| Crystal | Method | Remark | Thermodynamic threshold energy at 0 K [eV] |
|---|---|---|---|
| gas-phase dissociative ionization e⁻ + AlMe2(nPr) → AlMe(nPr) + CH3⁺ + 2 e⁻ | B2GP-PLYP-D3(BJ)//ωB97X-D3(BJ) | not checked against measurements | 13.24 |
| the gas-phase dissociative ionization e⁻ + RhH(CO)2 → Rh(CO)2⁺ + H + 2 e⁻ | PBE0-D3(BJ)//ωB97X-D3(BJ) | not checked against measurements; a ground state's spin is unsure | 10.64 |